{"compound": "single F adatom on clean MgO(100)", "method": "HSE06//r²SCAN+rVV10", "remark": "the same calculation in r2SCAN+rVV10 missed its lab check on barriers", "surface migration energy by the hopping mechanism, easiest direction [eV]": 0.009}
{"compound": "isolated Co adatom on Cu(111) whose top layer contains Sn at a fraction of 1/4", "method": "DFT-PBEsol", "remark": "not checked against measurements; the added element's arrangement is assumed", "surface migration energy by the hopping mechanism, easiest direction [eV]": 0.458}
{"compound": "a single Nb adatom on TiN(111), with a full layer of O in the places of the next N", "method": "rev-vdW-DF2", "remark": "the same calculation in r2SCAN+rVV10 missed its lab check on barriers; an idealized termination", "surface migration energy by the hopping mechanism, easiest direction [eV]": 1.609}